DFT results

Q: What does r2SCAN + a Boltzmann size-effect model give for β1-AlCu$_{3}$ (Fm$\bar{3}$m) (single-crystalline, (110) top surface, I ∥ [1$\bar{1}$0], specularity parameter p = 0 at all surfaces) (remark: not checked against measurements; its bulk resistivity comes from a calculation that missed its lab check; the phonons aren't converged; the lattice has imaginary phonons at 295 K in one or more functionals)?
A: The line resistivity at 295 K (5 nm CD, aspect ratio 1) is 20.2 micro-ohm cm, the line resistivity at 295 K (10 nm CD, aspect ratio 1) is 12.0 micro-ohm cm and the line resistivity at 295 K (20 nm CD, aspect ratio 1) is 7.92 micro-ohm cm.

Q: What does r2SCAN + a Boltzmann size-effect model give for orthorhombic PdY (Cmcm) (single-crystalline, (010) top surface, I ∥ [100], specularity parameter p = 0 at all surfaces) (remark: not checked against measurements; its bulk resistivity comes from a calculation that missed its lab check)?
A: The line resistivity at 295 K (5 nm CD, aspect ratio 1) is 29.2 micro-ohm cm, the line resistivity at 295 K (10 nm CD, aspect ratio 1) is 22.0 micro-ohm cm and the line resistivity at 295 K (20 nm CD, aspect ratio 1) is 18.5 micro-ohm cm.